Calculated properties

Task: estimate the DFT-r2SCAN result for P at the Σ5 (310)[001] symmetric tilt grain boundary of Ir (fcc) (interstitial, 1.07 solute atoms/nm²).
Answer: shortest P–Ir interatomic distance 2.30 Å, Bader-analysis charge state of the phosphorus solute (negative = electrons gained) 0.28 e and segregation-induced normal expansion of the grain boundary, relative to the undecorated boundary 0.10 Å